Simulation summary

Zr4AlC3(10-10) (space group P6_3/mmc)
functional: r2SCAN meta-GGA
γ_surf: 1.9 J m-2

Hf3Ir2CuInSb2(011) (space group Imm2)
functional: DFT (PBEsol)
remark: may be polar
γ_surf: 2.0 J m-2

Li2FeAlO4 (space group C2221), (111) surface
functional: r2SCAN meta-GGA
remark: may be polar
γ_surf: 1.4 J m-2

MnCo7(110) (space group Fm-3m)
functional: r2SCAN meta-GGA
γ_surf: 2.6 J m-2

Cu14MgO16(011) (space group P-1)
functional: r²SCAN+U+rVV10
γ_surf: 1.3 J m-2

rock-salt BaS (space group Fm-3m), (100) surface
functional: r²SCAN+rVV10
γ_surf: 0.5 J m-2

Ba4La2Cu4Ta2O17 (space group P4/mmm), (102) surface
functional: r2SCAN meta-GGA
γ_surf: 1.2 J m-2

Ni2SiO4 (dinickel orthosilicate) (space group Fd-3m), (111)-oriented surface
functional: r²SCAN+U
γ_surf: 2.0 J m-2

Ti2Os3Ge (space group P-3m1), (11-20) surface
functional: r2SCAN meta-GGA
γ_surf: 2.8 J m-2

1T-SiTe2 (space group P-3m1), (01-13) surface
functional: r²SCAN+D4
γ_surf: 0.1 J m-2

Cu2GeO3(10-10) (space group P6_3/mmc)
functional: r2SCAN meta-GGA
γ_surf: 0.2 J m-2

CuBe3CoO5(11-23) (space group P6_3mc), spin-paired calculation
functional: r²SCAN+U
remark: may be polar
γ_surf: 2.2 J m-2

LuHfTaN4(101) (space group P2_1)
functional: r2SCAN meta-GGA
γ_surf: 1.6 J m-2

Na3Mg4CdOF11 (space group Pm), (010) surface
functional: r²SCAN+rVV10
γ_surf: 0.8 J m-2

ZrGe7O16(11-2) (space group C2)
functional: r2SCAN meta-GGA
γ_surf: 1.0 J m-2

Rb4BaCaH8(010) (space group Pmna)
functional: r2SCAN meta-GGA
γ_surf: 0.2 J m-2

BiRhTeO6(0001) (space group P-31c)
functional: r2SCAN meta-GGA
remark: may be polar
γ_surf: 1.5 J m-2

Pb16HgZr15O48(10-14) (space group R3)
functional: r2SCAN meta-GGA
γ_surf: 1.1 J m-2

Pt2Bi(10-10) (space group P6_3/mmc)
functional: r²SCAN+rVV10
γ_surf: 0.5 J m-2

CuAlO2 (copper aluminum dioxide) (space group P4_12_12), (101)-oriented surface
functional: r2SCAN meta-GGA
γ_surf: 1.2 J m-2

YSn2Ge(021) (space group Cmcm)
functional: r2SCAN meta-GGA
γ_surf: 0.7 J m-2

CaCu2ZrO4(010) (space group P2/c)
functional: r2SCAN meta-GGA
γ_surf: 0.8 J m-2

CsCuSnS3 (space group P4/mcc), (210) surface
functional: r2SCAN meta-GGA
γ_surf: 0.2 J m-2

WSi2P2(10-11) (space group P6_3/mmc)
functional: r2SCAN meta-GGA
γ_surf: 1.2 J m-2

Fe3GaGe2(10-10) (space group P6/mmm)
functional: r2SCAN meta-GGA
γ_surf: 1.6 J m-2

LiCd2AlTe4(100) (space group I-4)
functional: r2SCAN meta-GGA
γ_surf: 0.5 J m-2

B8O(10-11) (space group R3m)
functional: r2SCAN meta-GGA
remark: may be polar
γ_surf: 3.1 J m-2

ordered Ta0.5Nb0.5C(10-10) (space group P6_3/mmc)
functional: r2SCAN meta-GGA
γ_surf: 2.2 J m-2

ordered Ge0.25Si0.75O2(01-11) (space group P3_221)
functional: r2SCAN meta-GGA
γ_surf: 1.6 J m-2

CoNiB(110) (space group P4/mbm)
functional: r2SCAN meta-GGA
γ_surf: 2.8 J m-2

Ca2HfO4(110) (space group P4_122)
functional: r2SCAN meta-GGA
γ_surf: 1.1 J m-2

Mg4Sc5In3S16(10-14) (space group R-3m)
functional: r²SCAN+rVV10
γ_surf: 0.7 J m-2